Calculated properties

Calculations on the point defect Sr_Hf in baddeleyite-type HfO₂ (net magnetization 1 μB (q = +1), 0 μB (q = 0), metastable geometry for q = 0) with r2SCAN meta-GGA (remark: this method missed its lab check) yield a transition level above valence band (+1/0) of 0.06 eV and a transition level below conduction band (+1/0) of 4.53 eV.